formula	symmetry	system	theory	remark	result
amorphous HfO2 with 6.7 OH per nm²	-	N atom (in C6H19AlN3; bonded to 2 C and Al, and to Hf of the surface) of reacted Al(NMe2)3 (turned into C6H19AlN3 (with H from the slab, on Hf and O)), coverage 0.84 per nm²	PBEsol ΔSCF on r²SCAN+rVV10 geometries	not checked against measurements; one small patch, and a learned potential made the glass; other products may be lower	core-level N 1s binding-energy shift (relative to N bonded to 2 C and Al in gaseous Al(NMe2)3) 0.10 eV
a-Al2O3 with OH coverage of 7.2 nm⁻²	-	N atom (bonded to 2 H and C, and to Al of the surface; donating an H bond to O) of intact adsorbed (3-aminopropyl)triethoxysilane, adsorbed at a surface density of 0.45 × 10¹⁴ per cm²	r²SCAN ΔSCF on r²SCAN+rVV10 geometries	not checked against measurements; one small patch, and a learned potential made the glass; the surface is metastable, as it has a lower form	core-level N 1s binding-energy shift (relative to N bonded to 2 H and C in gaseous APTES) 0.67 eV; initial-state part of the N 1s shift (relative to N bonded to 2 H and C in gaseous APTES) 1.76 eV; final-state (screening) part of the N 1s shift (relative to N bonded to 2 H and C in gaseous APTES) -1.09 eV
bare Cu(100)	-	N atom (bonded to 5 Cu of the surface) of adsorbed atomic N, coverage 0.99 per nm²	PBEsol ΔSCF on r²SCAN+rVV10 geometries	not checked against measurements	core-level N 1s binding-energy shift (relative to N bonded to 3 H in gaseous NH3, after adding the adsorbate-free surface's work function) -4.12 eV
wurtzite AlN	P63mc	Ca on Al's site next to Hf on Al's site, charge 0, atom: N with 2 Al at 1.85 Å, 1 Hf at 1.98 Å and 1 Ca at 2.23 Å, 2.0 Å from the defect	r²SCAN ΔSCF	such values missed their lab check	core-level N 1s binding-energy shift (relative to the perfect crystal) -0.49 eV; initial-state part of the N 1s shift (relative to the perfect crystal) -0.23 eV; final-state (screening) part of the N 1s shift (relative to the perfect crystal) -0.26 eV
orthorhombic Hf0.5Zr0.5O2 capacitor with TiN(111) electrodes and an excess of 5.6 oxygen atoms per nm²	-	N atom (bonded to 5 Ti at 2.01 to 2.17 Å and 1 La at 2.37 Å; bonded to the added La; 1.2 Å into the electrode from the electrode's outer plane that the polarization points towards) at La on Ti's site (0.3 Å outside the electrode's outer plane that the polarization points towards) in a stack	LAK ΔSCF on r²SCAN geometries	atoms' shifts narrowly missed their lab check; one small model of the interface; the oxide has a head-to-head domain wall	core-level N 1s binding-energy shift (relative to the same atom without the defect) -0.63 eV